DFT results

With r²SCAN on r²SCAN+rVV10 geometries, we obtain for intact adsorbed AlMe2(OiPr) on 0.25 ML O(hcp)/Ru(0001)-(2×2) (surface coverage 0.99 nm⁻²) a work function with the adsorbate of 4.94 eV.
With r2SCAN, we obtain for a Zn atom (bonded to 4 O; 3.62 Å from the defect) at an O vacancy holding one H (charge -1; as H on metal; the missing O was bonded to 2 In, 1 Ga and 1 Zn; nearest metals In at 2.1 Å, Zn at 2.1 Å, Ga at 2.1 Å, In at 2.2 Å and Zn at 3.3 Å) in amorphous indium gallium zinc oxide with an atomic ratio of In:Ga:Zn = 2:1:3 (remark: not checked against measurements; a learned potential made the glass; metals trap two of the electrons, and in HSE06 such forms are almost never as stable as charge +1; includes a lasting rearrangement of the glass; without the cell's charged background, about 0.2 eV higher per unit of positive charge; with the core hole its sign may differ) an initial-state Zn 1s binding-energy shift (relative to its element's mean in the defect-free film) of -0.14 eV and an initial-state Zn 1s binding-energy shift (relative to the same atom without the defect) of -0.15 eV.
Calculations on an ordered monolayer of the alcohol C10H5F17O (R-OH → RO* + H*, R = 1H,1H,2H,2H-perfluorodecyl, H* on a surface anion) on pristine (001) facet of monoclinic-phase WO3 with BEEF-vdW on rev-vdW-DF2 geometries (remark: not checked against measurements; a small difference, which magnifies errors; at one density or more, protons moved, so the layer isn't quite the equation's product) yield a reaction energy per added molecule (on going from 1.84 to 3.69 per nm², negative if favourable) of -1.9 eV.
With PBE0-D3(BJ)//ωB97X-D3(BJ), we obtain for the product complex of the gas-phase reaction Si(OCH3)3(CH2CH2CH3) + SiF(OSiH3)3 → SiF(OCH3)2(CH2CH2CH3) + Si(OCH3)(OSiH3)3 (singlet; second reactant: a molecular model of a fluoride; surface modeled: silica) (remark: not checked against measurements) an enthalpy at 298 K relative to the separated reactants of -35.6 kJ/mol.
With ωB97M-V//r²SCAN+rVV10, we obtain for the reaction O-H* + TiCl4 → O-TiCl3* + HCl (first ligand exchange) on hydroxylated β-Ga2O3(010) with 5.8 terminal and 5.8 bridging OH/nm² (1.37 nm² supercell) (remark: not checked against measurements; other bonds change too) a reaction energy (from the separated reactants to the separated products) of -1.08 eV, a reaction energy (from the separated reactants to the adsorbed products, before desorption) of -1.51 eV and a desorption energy of the gaseous product of 0.42 eV.
Calculations on an O atom (in CO2; bonded to C, and to Si of the surface) of reacted CO2 (inserted into a surface Si-Si bond) on Si(100)-(2×1), with one OH and one H on each dimer, and every OH on the same side of the row (coverage 0.85 per nm²) with PBEsol ΔSCF on r²SCAN+rVV10 geometries (remark: other products may be lower) yield a core-level O 1s binding energy (from the vacuum level of the adsorbate-free surface, calibrated to one measured line) of 536.63 eV.
Calculations on an M-phase (P21/c) ZrO2 (011) film with 10 layers of metal ions and vacuum on both sides (no adsorbates) with r²SCAN+rVV10 (remark: not checked against measurements) yield a mean bond length of O bound to 2 cations (at the surface) of 1.98 Å, a mean Bader charge of O bound to 2 cations (at the surface) of -1.21 e, a mean bond length of O bound to 3 cations (at the surface) of 2.14 Å and a mean Bader charge of O bound to 3 cations (at the surface) of -1.33 e.
With rev-vdW-DF2, we obtain for the elementary step CH2CCHC* + * → CH2C* + CHC* on Ir(111) (remark: this method missed its lab check) an activation barrier from the adsorbed reactant of 1.46 eV.
With r²SCAN with spin–orbit coupling + Boltzmann transport with a constant mean free path, we obtain for cubic NiSSb (#198) (cell and coordinates from the r²SCAN meta-GGA) (remark: not checked against measurements) a transverse orbital magnetoresistance Δρ/ρ (averaged over three axes, with field times mean free path at 100 T nm) of 1.5 %, a transverse orbital magnetoresistance Δρ/ρ (averaged over three axes, with field times mean free path at 1000 T nm) of 60 %, a longitudinal orbital magnetoresistance Δρ/ρ (averaged over three axes, with field times mean free path at 100 T nm) of 0.52 % and a longitudinal orbital magnetoresistance Δρ/ρ (averaged over three axes, with field times mean free path at 1000 T nm) of 11 %.
With HISS + transition-state theory with r²SCAN prefactors, we obtain for O vacancy in amorphous In–Ga–Zn–O with a cation ratio In:Ga:Zn of 2:1:1 (sample mean) (remark: a learned potential made the glass; not checked against measurements) a log10 of the defect's diffusivity in cm²/s (charge +2, at 100 °C) of -20.0, a log10 of the defect's diffusivity in cm²/s (charge +2, at 200 °C) of -16.1, a log10 of the defect's diffusivity in cm²/s (charge +2, at 300 °C) of -13.5 and a log10 of the defect's diffusivity in cm²/s (charge +2, at 400 °C) of -11.7.
With PBE0-D3(BJ) on r²SCAN+rVV10 geometries, we obtain for the reaction Si-O + HCl → Si-Cl + H-O of one molecule with one Si-O bond in Si2N2O (amorphous) (single typical site: bond length 1.6 Å, Si under attack with 3 O and 1 N neighbors, departing O with 2 Si neighbors and a bond angle of 145°) (remark: a learned potential made the glass; the attacked bond doesn't fully break) a computed gap of the cell at Γ (at the transition state) of 4.67 eV and a computed gap of the cell at Γ (in the product) of 5.05 eV.
Calculations on the isolated neutral Cl–W diatomic system (lowest state found, referenced to the free atoms) with scalar-relativistic LDA (remark: not checked against measurements) yield an interaction energy (0.7 Å apart) of 549.4 eV, an interaction energy (0.8 Å apart) of 333.8 eV and an interaction energy (0.9 Å apart) of 204.5 eV.
Calculations on Sn at the Cu/α-Al2O3 coincidence phase boundary, (111) plane of Cu against the Al-terminated (0001) plane of α-Al2O3 (0.72 nm² of interface per solute atom, surface cell ratio 13:4, relative rotation 13.9°, residual Al2O3 strain -4.2% / -4.2%) with RPBE (remark: the same calculation in r2SCAN missed its lab check; an idealized interface, with no sites tried inside the Al2O3; the cell's two interfaces act on each other across the thin layer; the fracture surfaces are metastable) yield a Rice-Wang change in the work of separation per solute atom (negative if embrittling) (solute on the Cu fracture surface) of -0.78 eV.
With ωB97M-V//r²SCAN+rVV10, we obtain for CoCp(CO)2 adsorbed on bare amorphous InGaZnO4 (coverage 0.86 per nm², intact) (remark: not checked against measurements; one small patch, and a learned potential made the glass; a bond of the surface opens) an adsorption energy (negative if bound) of -2.34 eV.
Calculations on the gas-phase ion-pair formation e⁻ + Cl2 → Cl⁺ + Cl⁻ + e⁻ (parent molecule: chlorine) with r²SCAN-D4//ωB97X-D3(BJ) (remark: not checked against measurements) yield a thermochemical threshold energy at 0 K of 11.93 eV.
Calculations on an adatom of Sb on free-standing monolayer 1T-HfS2 with rev-vdW-DF2 (remark: not checked against measurements) yield a binding energy of the free neutral atom to the sheet (positive if bound) of 0.84 eV.
With rev-vdW-DF2, we obtain for the elementary step Ti(CH3)Cl3* + SiI3* → Ti(CH3)Cl2* + SiClI3* on Si-terminated C54-TiSi2(111) (remark: this method missed its lab check; close to its periodic image, so may depend on the cell's size; further bonds break past the saddle) an activation barrier from the separately adsorbed reactants of 1.27 eV.
With r²SCAN with semicore states, we obtain for an O atom (bonded to 4 In at 2.08 to 2.32 Å) in a-InGaO (In:Ga = 2:1) (sample 2, generated by quenching, no defect introduced) (remark: such values missed their lab check; a learned potential made the glass) a quadrupole coupling C_Q of ¹⁷O of -2.09 MHz.
Calculations on Ge on Ga's site in CuAu-ordered GaAlAs2 (P-4m2) (an ordered alloy) with HSE06 (remark: not converged with the cell's size; this method missed its lab check on levels) yield a zero phonon line (hole capture at charge 0) of 1.67 eV, a relaxation energy (hole capture at charge 0) of 0.20 eV, a mean phonon energy (hole capture at charge 0) of 28 meV, a lower bound on the Huang Rhys factor (hole capture at charge 0) of 7.1, a classical barrier to nonradiative capture (hole capture at charge 0) of 2.68 eV and an emission peak if radiative (hole capture at charge 0) of 1.47 eV.
Calculations on a C atom (bonded to 1 H at 1.08 Å and 3 Si at 2.00 to 2.01 Å; 0.5 Å into the amorphous SiO2 from the interface at the Si face (0001) of 4H-SiC) in a stack of SiO2/4H-SiC stack with (0001) and (000-1) interfaces (model 2) with HSE06 ΔSCF (remark: atoms' shifts narrowly missed their lab check; one small model of the interface; includes this model's interface dipole) yield a core-level C 1s binding-energy shift (relative to the mean line inside the 4H-SiC) of 0.41 eV.
Calculations on hydrogen interstitial close to the amorphous Al2O3/amorphous InGa3Zn2O8 interface (depth of 5.7 Å in amorphous Al2O3 from interface 2, 1 O neighbor(s) in charge state +1, 2 Al neighbor(s) in charge state -1, EF = E_VBM of a-InGa3Zn2O8, referenced to molecular H2) with HSE06 (remark: one site in one model; its depth differs with its charge; not checked against measurements) yield a formation energy (charge -1) of 4.65 eV.
Calculations on a Ni dopant on a Si site (NiSi) in 3C-CSi (#216) (defect density 1e20 cm-3, -1 charge state, 3 unpaired spins, electron-phonon scattering not included) with PBEsol (partly with r²SCAN force constants) + T-matrix and Boltzmann transport (remark: the same calculation in r2SCAN missed its lab check on dopants that give free carriers; the defect's scattering is probably a little low; leaves out scattering by the defect's spin or reorientation; from a small supercell, whose images affect the defect strongly) yield a mean phonon-defect scattering rate (2 THz) of 0.18 ns⁻¹, a mean phonon-defect scattering rate (3 THz) of 1.4 ns⁻¹, a mean phonon-defect scattering rate (4 THz) of 9.4 ns⁻¹, a mean phonon-defect scattering rate (6 THz) of 260 ns⁻¹, a mean phonon-defect scattering rate (8 THz) of 90 ns⁻¹ and a mean phonon-defect scattering rate (12 THz) of 98 ns⁻¹.
With scalar-relativistic r²SCAN, we obtain for an isolated pair of neutral Mn and Sn atoms (lowest electronic state found) an energy of the next electron configuration found above the lowest (0.3 Å apart) of 0.89 eV, an energy of the next electron configuration found above the lowest (0.45 Å apart) of 0.78 eV, an energy of the next electron configuration found above the lowest (0.8 Å apart) of 0.25 eV, an energy of the next electron configuration found above the lowest (0.9 Å apart) of 0.12 eV, an energy of the next electron configuration found above the lowest (1 Å apart) of 0.13 eV and an energy of the next electron configuration found above the lowest (1.1 Å apart) of 0.21 eV.
Calculations on the reaction Ti(CH3CH(CH3)O)* → Ti(CH3C(CH3)O)* + H* on Al-terminated Al3Ti(110) with RPBE//rev-vdW-DF2 (remark: this method puts whole depositions too far uphill) yield a reaction energy (each species adsorbed separately) of 1.16 eV.
With ωB97M-V/C-PCM//B3LYP-D4, we obtain for Ge-H cleavage by HF(aq) in Ge(OH)3-H (plus 3 explicit H2O, etchant conc. 1 M, proceeding associatively) (remark: this method missed its lab check) a Gibbs energy of the reactant complex relative to the separated reactants (25 °C) of 22.2 kJ/mol, a Gibbs energy of the first transition state relative to the separated reactants (Ge-F forms and 2 H transfers, 25 °C) of 45.1 kJ/mol, a Gibbs energy of the intermediate relative to the separated reactants (adduct, 25 °C) of 39.5 kJ/mol, a Gibbs energy of the second transition state relative to the separated reactants (Ge-H breaks and H transfer, 25 °C) of 116.9 kJ/mol and a Gibbs energy of the product complex relative to the separated reactants (25 °C) of -12.5 kJ/mol.
Calculations on gaseous iPrOH (name: isopropanol) with binary-encounter-Bethe (BEB) theory on Hartree-Fock orbitals with an ωB97M-V threshold (remark: not checked against measurements) yield an electron energy at the peak of the ionization cross section of 82 eV.
Calculations on L10 PdZn (cell and coordinates from the r²SCAN meta-GGA) with LAK + Boltzmann transport with a constant mean free path (remark: the same calculation in r2SCAN missed its lab check; the mean Hall coefficient's sign depends on the scattering that is assumed; so anisotropic that a polycrystal's value can lie far from the mean) yield an ordinary weak-field Hall coefficient at 295 K (negative if electron-like) (field along a) of -0.427 ×10⁻¹⁰ m³/C, an ordinary weak-field Hall coefficient at 295 K (negative if electron-like) (field along c) of 0.572 ×10⁻¹⁰ m³/C and an ordinary weak-field Hall coefficient at 295 K (negative if electron-like) (averaged over directions) of -0.094 ×10⁻¹⁰ m³/C.
Calculations on an As interstitial (As_i) in zincblende SeZn (#216) with G0W0 from r²SCAN + r²SCAN relaxation energies (remark: a lower state may be missing; a charge may not be stable; the host's gap may be too narrow; not converged with the cell's size; not checked against measurements) yield a transition level above valence band (+2/+1) of 0.53 eV, a transition level above valence band (+1/0) of 1.74 eV and a transition level above valence band (0/-1) of 1.88 eV.
With scalar-relativistic CCSD(T), we obtain for the isolated neutral Nb–Te diatomic system (collision: head-on, energy: CM frame, electronic state: lowest found) (remark: not checked against measurements) a distance of closest approach (at 1 eV) of 1.957 Å, a distance of closest approach (at 3 eV) of 1.893 Å, a distance of closest approach (at 10 eV) of 1.746 Å, a distance of closest approach (at 30 eV) of 1.533 Å, a distance of closest approach (at 100 eV) of 1.236 Å and a distance of closest approach (at 300 eV) of 0.960 Å.
With rev-vdW-DF2 on r²SCAN+rVV10 geometries, we obtain for one Mo atom on free-standing monolayer 1H-MoS2 with Nb in place of one Mo (remark: the same calculation in r2SCAN+rVV10 missed its lab check; a lower state that displaces an atom of the sheet isn't counted) a binding energy (at its deepest site, against the free atom, positive if bound) of 3.05 eV and an energy relative to an adatom on the pristine sheet (at its deepest site) of -1.34 eV.
Calculations on HF on Mo(110) with 7.1 preadsorbed F atoms per nm² (supercell area of 1.12 nm²) with rev-vdW-DF2 (remark: this method missed its lab check on clean surfaces; the layer rearranges into a higher form than its reference, and a lower one may exist; an adsorbed state may be short-lived) yield an adsorption energy (negative if bound) of -0.32 eV and a change in adsorption energy from the clean surface (positive if weaker) of -0.01 eV.
With one-shot HSE06 on r²SCAN+rVV10 orbitals and geometries, we obtain for an M-phase (P21/c) Hf0.5Zr0.5O2 (111) film with 5 layers of metal ions and vacuum on both sides (alternating Hf/Zr layers, 1 substitution(s) of 2 F for one O per 49 Å² cell on each side) (remark: not checked against measurements; the k-mesh can miss a band edge) an electron affinity (from the bulk band edge, face with the higher vacuum level) of 3.27 eV and an electron affinity (from the bulk band edge, face with the lower vacuum level) of 3.24 eV.